Calculated properties

We ran r2SCAN+rVV10 on hydroxylated β-Ga2O3(010), with 5.8 terminal OH and 5.8 bridging OH per nm², after replacing 5.8 OH per nm² by Cl (1.37 nm² cell) and found that its E_v of the slab's upper half relative to E_vac is -7.95 eV and its vacuum-referenced CBM projected on the upper half of the slab is -4.76 eV.
We ran HSE06//r2SCAN+rVV10 on Cl-passivated Si0.5Ge0.5(100)-2×1 (1 Cl/dimer atom) at an added O coverage of 13.1 atoms nm⁻² (periodic surface cell, 1.23 nm² in area) (remark: a rebuilt layer, which a real surface needn't reach; one random arrangement of the alloy; r2SCAN+rVV10 missed its lab check on level shifts) and found that its E_v of the slab's upper half relative to E_vac is -5.99 eV and its vacuum-referenced CBM projected on the upper half of the slab is -4.32 eV.
We ran HSE06//r2SCAN+rVV10 on the hydroxylated monoclinic HfO2(001) surface bearing 7.6 bridging OH/nm², after 0.9 OH/nm² were substituted by F (periodic surface cell, 1.05 nm² in area) and found that its E_v of the slab's upper half relative to E_vac is -7.99 eV and its vacuum-referenced CBM projected on the upper half of the slab is -2.01 eV.
When HCl-covered AlN(10-10) (3.2 HCl/nm², initially bare) (periodic surface cell, 0.93 nm² in area) is calculated with HSE06//r2SCAN+rVV10, the E_v of the slab's upper half relative to E_vac is -7.62 eV and the vacuum-referenced CBM projected on the upper half of the slab is -3.14 eV.
When initially bare β-Si3N4(10-10), after adsorbing 0.8 HF per nm² (1.32 nm² cell) is calculated with HSE06//r2SCAN+rVV10 (remark: a rebuilt layer, which a real surface needn't reach), the E_v of the slab's upper half relative to E_vac is -5.88 eV and the vacuum-referenced CBM projected on the upper half of the slab is -2.92 eV.
We ran r2SCAN+rVV10 on initially bare amorphous InGaZnO4, after replacing 3.4 O per nm² by 2 Br each (1.16 nm² cell) (remark: a rebuilt layer, which a real surface needn't reach; one patch of a glass that a learned potential made) and found that its E_v of the slab's upper half relative to E_vac is -7.18 eV and its vacuum-referenced CBM projected on the upper half of the slab is -5.40 eV.
When initially bare anatase TiO2(101), after replacing 2.6 O per nm² by S (1.16 nm² cell) is calculated with HSE06//r2SCAN+rVV10, the E_v of the slab's upper half relative to E_vac is -7.25 eV and the vacuum-referenced CBM projected on the upper half of the slab is -5.02 eV.
When Si(110):H (one H atop each top-layer Si atom) at an added H coverage of 9.6 per nm² (periodic surface cell, 1.25 nm² in area) is calculated with HSE06//r2SCAN+rVV10 (remark: a rebuilt layer, which a real surface needn't reach; r2SCAN+rVV10 missed its lab check on level shifts), the E_v of the slab's upper half relative to E_vac is -5.18 eV and the vacuum-referenced CBM projected on the upper half of the slab is -3.41 eV.
We ran r2SCAN+rVV10 on a rearranged form of amorphous SiO2 with free OH (periodic surface cell, 1.45 nm² in area) (remark: one patch of a glass that a learned potential made) and found that its E_v of the slab's upper half relative to E_vac is -8.29 eV and its vacuum-referenced CBM projected on the upper half of the slab is -1.95 eV.
When HF-covered GaN(10-10) (1.0 HF/nm², initially bare) (periodic surface cell, 0.99 nm² in area) is calculated with r2SCAN+rVV10, the E_v of the slab's upper half relative to E_vac is -6.34 eV and the vacuum-referenced CBM projected on the upper half of the slab is -4.31 eV.
We ran HSE06//r2SCAN+rVV10 on a rearranged configuration of the OH-covered amorphous Al2O3 surface after exchange of 3.6 OH groups per nm² for Br (periodic surface cell, 1.11 nm² in area) (remark: a rebuilt layer, which a real surface needn't reach; one patch of a glass that a learned potential made) and found that its E_v of the slab's upper half relative to E_vac is -7.77 eV and its vacuum-referenced CBM projected on the upper half of the slab is -2.99 eV.
When hydroxylated rutile SnO2(110), with 4.7 terminal OH and 4.7 bridging OH per nm², after replacing 9.3 OH per nm² by Cl (1.29 nm² cell) is calculated with HSE06//r2SCAN+rVV10 (remark: sensitive to the slab's thickness), the E_v of the slab's upper half relative to E_vac is -7.36 eV and the vacuum-referenced CBM projected on the upper half of the slab is -6.16 eV.